DFT results

We ran r2SCAN on orthorhombic Y<sub>2</sub>GaAl<sub>3</sub> (#25) and found that its imaginary part of the interband dielectric function at 0.5 eV is 11, its imaginary part of the interband dielectric function at 0.75 eV is 19, its imaginary part of the interband dielectric function at 1 eV is 26, its imaginary part of the interband dielectric function at 1.25 eV is 25, its imaginary part of the interband dielectric function at 1.5 eV is 22 and its imaginary part of the interband dielectric function at 2 eV is 22.
When cubic VFe<sub>2</sub>Ru (#216) is calculated with r2SCAN, the imaginary part of the interband dielectric function at 0.5 eV is 107, the imaginary part of the interband dielectric function at 0.75 eV is 59, the imaginary part of the interband dielectric function at 1 eV is 48, the imaginary part of the interband dielectric function at 1.25 eV is 38, the imaginary part of the interband dielectric function at 1.5 eV is 39 and the imaginary part of the interband dielectric function at 2 eV is 27.
When monoclinic HfAu<sub>8</sub>Zn<sub>2</sub> (#12) is calculated with r2SCAN, the imaginary part of the interband dielectric function at 3 eV is 13 and the imaginary part of the interband dielectric function at 5 eV is 6.0.
We ran r2SCAN on hexagonal LaNiSi (#187) and found that its imaginary part of the interband dielectric function at 0.5 eV is 30, its imaginary part of the interband dielectric function at 0.75 eV is 79, its imaginary part of the interband dielectric function at 1 eV is 33, its imaginary part of the interband dielectric function at 1.25 eV is 24, its imaginary part of the interband dielectric function at 1.5 eV is 19 and its imaginary part of the interband dielectric function at 2 eV is 11.
When MgZn2-type HfAl<sub>2</sub> is calculated with r2SCAN, the imaginary part of the interband dielectric function at 0.5 eV is 64, the imaginary part of the interband dielectric function at 0.75 eV is 44, the imaginary part of the interband dielectric function at 1 eV is 41, the imaginary part of the interband dielectric function at 1.25 eV is 43, the imaginary part of the interband dielectric function at 1.5 eV is 31 and the imaginary part of the interband dielectric function at 2 eV is 26.
We ran r²SCAN+rVV10 on rhombohedral La<sub>2</sub>SiTe (#166) and found that its imaginary part of the interband dielectric function at 0.5 eV is 18, its imaginary part of the interband dielectric function at 0.75 eV is 14, its imaginary part of the interband dielectric function at 1 eV is 13, its imaginary part of the interband dielectric function at 1.25 eV is 13, its imaginary part of the interband dielectric function at 1.5 eV is 11 and its imaginary part of the interband dielectric function at 2 eV is 6.7.
We ran r2SCAN on hexagonal Ca<sub>5</sub>Bi<sub>3</sub>O<sub>12</sub> (#189) and found that its imaginary part of the interband dielectric function at 0.5 eV is 0.48, its imaginary part of the interband dielectric function at 0.75 eV is 0.17, its imaginary part of the interband dielectric function at 1 eV is 0.07, its imaginary part of the interband dielectric function at 1.25 eV is 0.03, its imaginary part of the interband dielectric function at 1.5 eV is 0.00 and its imaginary part of the interband dielectric function at 2 eV is 0.00.
When tetragonal Sr<sub>2</sub>IrPt<sub>3</sub>Sn<sub>4</sub> (#115) is calculated with r2SCAN, the imaginary part of the interband dielectric function at 0.5 eV is 53, the imaginary part of the interband dielectric function at 0.75 eV is 43, the imaginary part of the interband dielectric function at 1 eV is 39, the imaginary part of the interband dielectric function at 1.25 eV is 31, the imaginary part of the interband dielectric function at 1.5 eV is 23 and the imaginary part of the interband dielectric function at 2 eV is 13.
When orthorhombic SrZnP (#62) is calculated with r2SCAN, the imaginary part of the interband dielectric function at 3 eV is 11 and the imaginary part of the interband dielectric function at 5 eV is 7.4.
When LaSc2Pt4Al (R-3m) is calculated with r2SCAN, the imaginary part of the interband dielectric function at 0.5 eV is 38, the imaginary part of the interband dielectric function at 0.75 eV is 34, the imaginary part of the interband dielectric function at 1 eV is 46, the imaginary part of the interband dielectric function at 1.25 eV is 50, the imaginary part of the interband dielectric function at 1.5 eV is 45 and the imaginary part of the interband dielectric function at 2 eV is 21.
We ran r2SCAN on tetragonal La<sub>3</sub>In (#139) and found that its imaginary part of the interband dielectric function at 3 eV is 9.6 and its imaginary part of the interband dielectric function at 5 eV is 5.3.
We ran r2SCAN on tetragonal ScZrAuIn (#99) and found that its imaginary part of the interband dielectric function at 0.5 eV is 76, its imaginary part of the interband dielectric function at 0.75 eV is 51, its imaginary part of the interband dielectric function at 1 eV is 32, its imaginary part of the interband dielectric function at 1.25 eV is 21, its imaginary part of the interband dielectric function at 1.5 eV is 18 and its imaginary part of the interband dielectric function at 2 eV is 14.
When BaCaAgAu (Amm2) is calculated with r2SCAN, the imaginary part of the interband dielectric function at 0.5 eV is 39, the imaginary part of the interband dielectric function at 0.75 eV is 39, the imaginary part of the interband dielectric function at 1 eV is 24, the imaginary part of the interband dielectric function at 1.25 eV is 17, the imaginary part of the interband dielectric function at 1.5 eV is 13 and the imaginary part of the interband dielectric function at 2 eV is 8.2.
We ran r2SCAN on hexagonal Ta<sub>2</sub>RhAl<sub>3</sub> (#194) and found that its imaginary part of the interband dielectric function at 3 eV is 16 and its imaginary part of the interband dielectric function at 5 eV is 8.4.
When Cu2InGa2 (P63/mmc) is calculated with r2SCAN, the imaginary part of the interband dielectric function at 0.5 eV is 99, the imaginary part of the interband dielectric function at 0.75 eV is 54, the imaginary part of the interband dielectric function at 1 eV is 44, the imaginary part of the interband dielectric function at 1.25 eV is 31, the imaginary part of the interband dielectric function at 1.5 eV is 27 and the imaginary part of the interband dielectric function at 2 eV is 28.
We ran r2SCAN on tetragonal BaScGe (#129) and found that its imaginary part of the interband dielectric function at 3 eV is 11 and its imaginary part of the interband dielectric function at 5 eV is 6.3.
When CaIrPtAl2 (P4/nmm) is calculated with r2SCAN, the imaginary part of the interband dielectric function at 3 eV is 8.3 and the imaginary part of the interband dielectric function at 5 eV is 5.5.
When Pt2PdGe (Fmmm) is calculated with r2SCAN, the imaginary part of the interband dielectric function at 3 eV is 18 and the imaginary part of the interband dielectric function at 5 eV is 7.9.
We ran r2SCAN on monoclinic ZnInGa (#12) and found that its imaginary part of the interband dielectric function at 3 eV is 8.9 and its imaginary part of the interband dielectric function at 5 eV is 1.6.
We ran r²SCAN+rVV10 on tetragonal SrCrC (#129) and found that its imaginary part of the interband dielectric function at 0.5 eV is 34, its imaginary part of the interband dielectric function at 0.75 eV is 21, its imaginary part of the interband dielectric function at 1 eV is 13, its imaginary part of the interband dielectric function at 1.25 eV is 16, its imaginary part of the interband dielectric function at 1.5 eV is 9.6 and its imaginary part of the interband dielectric function at 2 eV is 8.4.
We ran r2SCAN on orthorhombic Y<sub>5</sub>Ir<sub>2</sub>Ag<sub>2</sub> (#64) and found that its imaginary part of the interband dielectric function at 0.5 eV is 66, its imaginary part of the interband dielectric function at 0.75 eV is 45, its imaginary part of the interband dielectric function at 1 eV is 34, its imaginary part of the interband dielectric function at 1.25 eV is 26, its imaginary part of the interband dielectric function at 1.5 eV is 24 and its imaginary part of the interband dielectric function at 2 eV is 17.
When tetragonal Y<sub>2</sub>Pd<sub>4</sub>ZnSn<sub>3</sub> (#115) is calculated with r2SCAN, the imaginary part of the interband dielectric function at 3 eV is 7.7 and the imaginary part of the interband dielectric function at 5 eV is 6.2.
We ran r²SCAN+rVV10 on Ag2SbAsTe4 (P2/m) and found that its imaginary part of the interband dielectric function at 3 eV is 12 and its imaginary part of the interband dielectric function at 5 eV is 1.7.
We ran r2SCAN on MnNi3Al4 (P4/mmm) and found that its imaginary part of the interband dielectric function at 0.5 eV is 99, its imaginary part of the interband dielectric function at 0.75 eV is 32, its imaginary part of the interband dielectric function at 1 eV is 21, its imaginary part of the interband dielectric function at 1.25 eV is 15, its imaginary part of the interband dielectric function at 1.5 eV is 12 and its imaginary part of the interband dielectric function at 2 eV is 9.4.
We ran r2SCAN on orthorhombic Sc<sub>3</sub>Rh<sub>5</sub> (#65) and found that its imaginary part of the interband dielectric function at 3 eV is 15 and its imaginary part of the interband dielectric function at 5 eV is 12.
We ran r2SCAN on Hf4Ga3Al (Pmm2) and found that its imaginary part of the interband dielectric function at 3 eV is 12 and its imaginary part of the interband dielectric function at 5 eV is 10.
We ran r2SCAN on CaZn3 (R-3m) and found that its imaginary part of the interband dielectric function at 3 eV is 7.8 and its imaginary part of the interband dielectric function at 5 eV is 5.4.
When epsilon-Fe2N (P-31m) is calculated with r2SCAN, the imaginary part of the interband dielectric function at 3 eV is 13 and the imaginary part of the interband dielectric function at 5 eV is 7.2.
We ran r2SCAN on hexagonal NbPdGa (#194) and found that its imaginary part of the interband dielectric function at 3 eV is 12 and its imaginary part of the interband dielectric function at 5 eV is 11.
When tetragonal MgIr<sub>4</sub>Zn<sub>2</sub>Sn (#123) is calculated with r2SCAN, the imaginary part of the interband dielectric function at 0.5 eV is 25, the imaginary part of the interband dielectric function at 0.75 eV is 14, the imaginary part of the interband dielectric function at 1 eV is 9.5, the imaginary part of the interband dielectric function at 1.25 eV is 9.2, the imaginary part of the interband dielectric function at 1.5 eV is 11 and the imaginary part of the interband dielectric function at 2 eV is 15.
We ran r2SCAN on trigonal Sr<sub>2</sub>RuZn<sub>6</sub> (#164) and found that its imaginary part of the interband dielectric function at 0.5 eV is 89, its imaginary part of the interband dielectric function at 0.75 eV is 66, its imaginary part of the interband dielectric function at 1 eV is 34, its imaginary part of the interband dielectric function at 1.25 eV is 28, its imaginary part of the interband dielectric function at 1.5 eV is 26 and its imaginary part of the interband dielectric function at 2 eV is 19.
We ran r2SCAN on orthorhombic Ba<sub>3</sub>Zn<sub>10</sub>In (#71) and found that its imaginary part of the interband dielectric function at 0.5 eV is 103, its imaginary part of the interband dielectric function at 0.75 eV is 82, its imaginary part of the interband dielectric function at 1 eV is 49, its imaginary part of the interband dielectric function at 1.25 eV is 34, its imaginary part of the interband dielectric function at 1.5 eV is 30 and its imaginary part of the interband dielectric function at 2 eV is 21.